Calculated properties

Sn2PtS4Se2 in C2/m / r²SCAN (remark: doubtful: it includes the strain energy of another functional's geometry) / energy of formation -0.49 eV per atom
CoNbTi4 in P4/mmm, shear strain of +4.5% between the [001] and [100] directions / GGA-PBEsol / calculated band gap 0.00 eV
HfTiP in P-62m / r²SCAN / lattice constant a 6.774 Å / lattice constant c 3.622 Å / density 8.907 g/cm³ / mean distance to the nearest neighbour 2.586 Å
Al2CuCo in Fm-3m, using the IrCuAl2 cell parameters / optB88-vdW / density of states within about 0.2 eV of the Fermi level 0.595 states/eV per atom / mean Fermi velocity 5.074 10⁵ m/s / largest spin moment on one atom 0.000 μB
CsRbCaH4 in I4mm / ωB97X / calculated smallest direct gap 9.001 eV
Ba3Ta2O8 in R-3m / r2SCAN+D3(BJ)-ATM (remark: doubtful: it includes the strain energy of another functional's geometry) / energy of formation -3.26 eV per atom
TiTeSe2S2 in P-1 / LDA / density of states within about 0.4 eV of the Fermi level 0.318 states/eV per atom
Al3Ru2 in I4/mmm, biaxially strained by -4.5% in the (110) plane, cell otherwise fixed / r²SCAN / calculated band gap 0.00 eV
Sc2O2S (scandium oxysulphide) in P-3m1 / HSE06+BSE / binding energy of the lowest direct exciton 0.353 eV / energy of the lowest bright exciton 3.775 eV / refractive index at 589 nm with excitons 2.530
AgYO2 in P63/mmc, under 12 GPa / HSE / calculated smallest direct gap 4.297 eV
B1 cadmium monoxide, biaxially strained by +2.4% in the (001) plane, cell otherwise fixed / GGA-PBEsol / lowest optical phonon at the zone centre (negative if imaginary) 195.2 cm⁻¹
ordered In0.8Al0.2P0.2As0.8 in Imm2, +1% uniaxial deformation along [100] / HSE / longest distance from As to its first shell of neighbours 2.642 Å / mean transverse strain -0.267 %
ScZrCu4Ga2 in P-6m2 / HSEsol / density of states within about 0.2 eV of the Fermi level 0.296 states/eV per atom
ordered Rb0.5K0.5SbS2 in C2, biaxial ε_∥ = +1.6%, (001) plane / HSE / volume 33.1 Å³ per atom
CdPb4TeSe4 in I4/m / GGA-PBEsol (remark: doubtful: the gap is so narrow that the bands may be inverted) / hole mass (harmonic mean over directions) 0.258 m_e
Rb2AuCuSe2 in C2/m, +1% uniaxial strain along [001] / r²SCAN / lowest optical phonon at the zone centre (negative if imaginary) 25.07 cm⁻¹ / mean electronic relative permittivity 4.388 / long-wavelength refractive index (mean over directions) 2.095